First-principles data

According to r2SCAN+rVV10 shifted to the HSE06 gap, AgCuGa2Te2Se2 (space group C2, no. 5) has a refractive index at 589 nm (along b) of 3.45, a refractive index at 589 nm (at 3° from a) of 3.45 and a refractive index at 589 nm (nearly perpendicular to the ab plane) of 3.53.